First-principles data

Compound & Symmetry & Method & Result & measured \\
\hline
triclinic C₇H₇ClO₄ & No. 2 & r2SCAN+rVV10 & C11 18.7 GPa; C12 8.7 GPa; C13 8.6 GPa; C22 30.2 GPa; C23 15.0 GPa; C33 30.1 GPa & - \\
monoclinic Ta₆O & No. 12 & r²SCAN & formation energy -0.6 eV per atom & - \\
orthorhombic SrZn₂In & No. 51 & r²SCAN & bare plasma frequency ωpl 5.58 eV; rms Fermi velocity ⟨v_F²⟩^(1/2) 8.17 ×10⁵ m/s; λ × ρ0 13.7 ×10⁻¹⁶ Ω m²; min. plasma freq. 5.36 eV; largest intraband plasma frequency 5.77 eV; figure of merit ρλ along the optimal transport axis 13.3 ×10⁻¹⁶ Ω m² & - \\
triclinic NbV₂Mo₆ & No. 2 & r²SCAN & width of the hyperbolic region 0.00 eV; interband ε2 averaged over 800–2500 nm 42 & - \\
monoclinic La₂CoHfO₆ & No. 14 & r2SCAN+U & avg. Bader vol. (La) 17.9 Å^3; avg. Bader vol. (Co) 9.2 Å^3; avg. Bader vol. (Hf) 9.6 Å^3; avg. Bader vol. (O) 13.0 Å^3 & - \\
monoclinic AuZnGa₂ & No. 11 & r²SCAN & width of the hyperbolic region 0.00 eV; interband ε2 averaged over 800–2500 nm 49 & - \\
monoclinic KGa₃Br₈ & No. 12 & r2SCAN+rVV10 shifted to the HSE06 gap & refractive index n (λ → ∞) 1.84; high-frequency dielectric constant ε∞ 3.40; n at 589 nm 1.90; birefringence Δn at long wavelengths 0.054; Δn at 589 nm 0.062; Abbe number 22 & - \\
Ti4Mn3Cu & Pmmm & r²SCAN & width of the hyperbolic region 0.00 eV; interband ε2 averaged over 800–2500 nm 35 & - \\
monoclinic Rb₂SbB₃O₈ & No. 14 & r²SCAN & avg. Bader vol. (Rb) 25.2 Å^3; avg. Bader vol. (Sb) 8.8 Å^3; avg. Bader vol. (B) 1.5 Å^3; avg. Bader vol. (O) 15.3 Å^3 & - \\
ZnGa8Al2 & C2/m & r²SCAN & absolute value of eQV_zz/h at the aluminum nucleus 1.68 MHz; highest-frequency Al NQR line 0.471 MHz & - \\
hexagonal HfZrCSe & No. 186 & r²SCAN & D(EF) with spin-orbit interaction 0.16 per eV per atom & - \\
chalcopyrite zinc tin nitride & - & r2SCAN shifted to the HSE06 gap & refractive index n (λ → ∞) 2.60; high-frequency dielectric constant ε∞ 6.74; n at 589 nm 2.59; birefringence Δn at long wavelengths 0.013; Δn at 589 nm 0.011; absorption threshold for vertical transitions at α = 1 μm⁻¹ 1.19 eV & - \\
Sr2YAsO6 & R-3 & r²SCAN & formation energy -2.8 eV per atom & - \\
monoclinic Rb₂H₂Se & No. 15 & r2SCAN+rVV10 & electric field gradient (EFG) Vzz at rubidium nuclei 1.30 ×10²¹ V/m²; η of the EFG at Rb 0.16; absolute value of eQV_zz/h at the rubidium nucleus 4.20 MHz; highest-frequency Rb NQR line 2.11 MHz; electric field gradient (EFG) Vzz at hydrogen nuclei 3.04 ×10²¹ V/m²; η of the EFG at H 0.00 & - \\
rhombohedral ordered Ag₃Ga₀.₅Al₀.₅ & No. 148 & r²SCAN & electric field gradient (EFG) Vzz at aluminum nuclei 2.72 ×10²¹ V/m²; η of the EFG at Al 0.00; absolute value of eQV_zz/h at the aluminum nucleus 9.62 MHz; highest-frequency Al NQR line 2.89 MHz & - \\
orthorhombic Y₂Ag₅Zn₅ & No. 47 & r²SCAN & bare plasma frequency ωpl 5.13 eV; rms Fermi velocity ⟨v_F²⟩^(1/2) 6.27 ×10⁵ m/s; λ × ρ0 12.9 ×10⁻¹⁶ Ω m²; min. plasma freq. 4.70 eV; largest intraband plasma frequency 5.89 eV; figure of merit ρλ along the optimal transport axis 10.5 ×10⁻¹⁶ Ω m² & - \\
tetragonal Cu₃Ag₄ & No. 139 & r²SCAN & average Cu Bader charge 0.07 e; average Ag Bader charge -0.05 e & - \\
orthorhombic Sc₇Ru₂Te₂ & No. 44 & r²SCAN & bulk resistivity times mean free path along the axis where the product is largest 108 ×10⁻¹⁶ Ω m² & - \\
rhombohedral Na₂TlYBr₆ & No. 146 & r2SCAN+rVV10 & avg. Bader vol. (Na) 9.6 Å^3; avg. Bader vol. (Tl) 32.9 Å^3; avg. Bader vol. (Y) 14.9 Å^3; avg. Bader vol. (Br) 41.9 Å^3 & - \\
orthorhombic PdAu₂Zn₈ & No. 44 & r²SCAN & NN Zn–Zn separation 2.52 angstrom; NN Au–Zn separation 2.58 angstrom; NN Pd–Zn separation 2.61 angstrom & - \\
cubic W₃Ni₂N & No. 213 & r²SCAN & D(EF) with spin-orbit interaction 0.39 per eV per atom; E_coh with spin-orbit coupling 6.29 eV per atom & - \\
tetragonal chromium(III) fluoride & No. 127 & r2SCAN+U & B0 77 GPa & CrF3 (R-3c): bulk modulus = 29.2 GPa \\
orthorhombic CaRuB₄ & No. 65 & r²SCAN & cell volume per atom 10 Å³/atom & - \\
VTeSe4 & C2/m & r2SCAN+rVV10 & bulk resistivity times mean free path along the axis where the product is largest 259 ×10⁻¹⁶ Ω m²; degree of transport spin polarisation 24 % & - \\